amorphous SiO₂ surface with 1.4 free OH/nm², etch step (*O)3SiF + HF(g) + NH3(g) → (*O)2SiF2 + *OH + NH3(g) (HF breaking the Si-O back bond, with NH3 as the proton's relay), at the Si that starts bonded to F at 1.58, O at 1.62, O at 1.64 and O at 1.66 Å, whose 1.66 Å bond breaks, 1.45 nm² cell by r2SCAN+rVV10 (remark: this method missed its lab check on barriers; a barrierless path may exist; a higher saddle may lie on the way; one patch of a glass that a learned potential made; one site of one small amorphous model; the saddle covers only a later part of the step; the saddle covers only part of the step; the surface is metastable, as it has a lower form) => energy barrier for the back reaction from the adsorbed product complex 0.87 eV
Cl-covered GaN(0001) having three Cl atoms for each four uppermost Ga, ligand transfer Cl* + Hhfac → hfac* + HCl, which hands hfac to a top Ga atom (originally bonded to 3 N and 2 Cl), 1.05 nm² cell by HSE06-D3(BJ)//r2SCAN+rVV10 (remark: r2SCAN+rVV10 missed its lab check on barriers; a higher saddle may lie on the way; a lower path may exist; other bonds change too; the polar slab has an unscreened field) => energy barrier of the back reaction from the adsorbed products 0.35 eV